Calculated properties

zirconium aluminum nitride Zr4AlN2 (Cmcm)
functional: DFT-r2SCAN
E_f: -1.29 eV per atom

intermetallic Mg4Ag3 (I4/mmm)
functional: DFT-r2SCAN
total magnetic moment per atom: 0.00 μ_B/atom

hafnium gallium carbide Hf4GaC2 (Cmcm)
functional: DFT-r2SCAN
computed energy gap: 0.00 eV

strontium oxide SrO2 (Immm)
functional: DFT-r2SCAN
total magnetic moment per atom: 0.00 μ_B/atom

mercury zinc sulfide HgZn2S3 (Fdd2)
functional: r2SCANh
remark: without LO-TO splitting
maximum zone-center phonon frequency (no LO-TO splitting): 335 cm^-1

nickel titanium oxide Ni15Ti4O24 (P-3m1)
functional: Boltzmann equation in r2SCAN+U
relative contribution of phonon coherences to the lattice thermal conductivity at 300 K (BTE, r2SCAN+U): 4.93 %
r2SCAN+U BTE mode-averaged phonon linewidth normalized by frequency at 300 K: 1.36 %

CsCl-type CaHg
functional: Ziman's formula (on r2SCAN's electron-phonon coupling, with PBEsol's spin-orbit correction)
temperature coefficient of the phonon-limited resistivity at 300 K (r2SCAN, with any spin-orbit correction): 0.340 % per K

Tm2C2Te (C2/m)
functional: r2SCAN+rVV10, harmonic
lowest zone-center optical phonon frequency from r2SCAN (imaginary modes shown as negative): 87 cm^-1
highest q = 0 phonon frequency from the analytic part of the r2SCAN dynamical matrix: 1501 cm^-1
lowest cell-doubling phonon frequency (r2SCAN, negative if imaginary): 38 cm^-1
largest-magnitude imaginary frequency in the r2SCAN phonon spectrum (shown as negative, 0 if none): 0 cm^-1
max. phonon freq. (r2SCAN): 1501 cm^-1
average phonon frequency (r2SCAN): 294 cm^-1

magnesium beryllium telluride MgBe2Te3 (Cc)
functional: DFT-r2SCAN
calculated density: 4.52 g/cm³
decomposition energy (negative if stable): 45 meV atom⁻¹
E_coh per atom: 3.31 eV per atom

barium thorium oxide Ba2ThO4 (Pbam)
functional: DFT-r2SCAN
total magnetic moment per atom: 0.00 μ_B/atom

intermetallic CaNi5 (P6/mmm)
functional: DFT-r2SCAN
middle principal plasma frequency normalised by the highest: 0.87
solar absorptance of a flat surface: 36 %
visible light transmittance of a film 200 nm thick: 0.00 %
localised surface plasmon Q factor (−ε1/ε2) for 555 nm light: 0.48
reflectance at 555 nm: 61 %
polarization-dependent reflectance difference (555 nm): 6 points

lanthanum nickel boride LaNi2B2 (C2/c)
functional: phonons alone in r2SCAN, at 300 K
electron MFP at 300 K (r²SCAN, incl. SOC correction if any): 3.4 nm
phonon contribution to the electrical resistivity at 300 K at the r2SCAN level, with any spin-orbit coupling (SOC) correction included: 55.62 micro-ohm cm

Cr4SiS8 (F-43m)
functional: DFT-r2SCAN
calculated density: 3.48 g/cm³
decomposition energy (negative if stable): 47 meV atom⁻¹
E_coh per atom: 4.17 eV per atom

sodium calcium bismuth fluoride NaCaBiF6 (P3)
functional: AMSET (on r2SCAN's bands)
electron mobility in the photodiode: 4.2 cm²/Vs
hole drift mobility in the photodiode: 3.4 cm²/Vs

dysprosium copper germanide DyCuGe (P6_3mc)
functional: DFT-r2SCAN
G-modulus: 56 GPa
Young's modulus: 140 GPa

gold indium oxide AuIn3O6 (P-1), element: O, hole: whole
functional: r2SCAN, with a whole hole
first inflection point of the O K-edge with a full core hole: 529.8 eV
O K-edge first-peak energy with a full core hole: 530.4 eV
absorption cross-section at the first O K-edge peak with a full core hole: 0.542 Mb
photon energy of the most intense O 1s NEXAFS resonance with a full core hole: 533.5 eV